We ran LC-ωPBE-D3(BJ)/SMD//B3LYP-D4 on Ge-H scission in the germanium cluster model Ge(GeH3)3-H by H2O, assisted by H3PO4, in water (explicit solvation by 3 extra waters, 1 molar etchant, direct channel, not via an adduct) (remark: this method missed its lab check; the change with temperature is unreliable; ωB97M-V's barriers for Ge and SiGe are far above those from measured etch rates) and found that its log10 of the Eyring rate per bond in s⁻¹ (80 °C, 1 mol/L of etchant) is -12.0 and its log10 of the Eyring rate per bond in s⁻¹ (160 °C, 1 mol/L of etchant) is -9.3.